First-principles data

## tetragonal La2Zn4Ga3Sn (P-4m2, no. 115)
DFT-r2SCAN results
n(Ga 4s) per atom summed over filled states: 1.4
E_F-referenced center of mass of the occupied Ga 4s partial DOS: -6.47 eV
n(Ga 4p) per atom summed over filled states: 2.8
E_F-referenced center of mass of the occupied Ga 4p partial DOS: -2.66 eV
n(Sn 5s) per atom summed over filled states: 1.4
E_F-referenced center of mass of the occupied Sn 5s partial DOS: -7.76 eV

## orthorhombic Rb2BeSnTe4 (Fddd, no. 70)
r²SCAN+rVV10 results
average volume of rubidium atoms by Bader partitioning: 32.1 Å^3
average volume of beryllium atoms by Bader partitioning: 3.5 Å^3
average volume of tin atoms by Bader partitioning: 24.7 Å^3
average volume of tellurium atoms by Bader partitioning: 52.2 Å^3

## trigonal TiW2Te2Se4 (P3m1, no. 156)
r²SCAN+rVV10 results
formation energy: -0.56 eV/atom

## monoclinic Cu2Se (C2/m, no. 12)
r²SCAN+rVV10 results
EFG tensor eigenvalue V_zz for Se: -6.84 ×10²¹ V/m²
Se-site field-gradient asymmetry parameter: 0.99

## LiInBr4 (P-42c)
r²SCAN+rVV10 results
average volume of lithium atoms by Bader partitioning: 3.8 Å^3
average volume of indium atoms by Bader partitioning: 19.2 Å^3
average volume of bromine atoms by Bader partitioning: 41.0 Å^3

## orthorhombic HoNiGe (Pnma, no. 62)
DFT-r2SCAN results
unscreened free-carrier plasma energy ħω_p: 3.63 eV
minimum Drude plasma frequency over polarization directions: 3.21 eV
lowest plasmon frequency: 16.18 eV
solar absorptance of an opaque sample: 51 %
daylight transmittance of a 10 nm film: 33 %
bandwidth of hyperbolic dispersion: 0.00 eV

## tetragonal Li2Ag2TiS4 (I-42m, no. 121)
DFT-HSE06 results
calculated direct band gap: 2.68 eV
calculated SOC-corrected band gap: 2.44 eV

## orthorhombic RbTl2NbO4 (Pmn2_1, no. 31)
r²SCAN+rVV10 results
EFG tensor eigenvalue V_zz for Rb: 6.66 ×10²¹ V/m²
Rb-site field-gradient asymmetry parameter: 0.41
magnitude of e²qQ/h at the Rb site: 21.5 MHz
highest ν_NQR(Rb): 11.1 MHz
EFG tensor eigenvalue V_zz for Tl: -18.2 ×10²¹ V/m²
Tl-site field-gradient asymmetry parameter: 0.63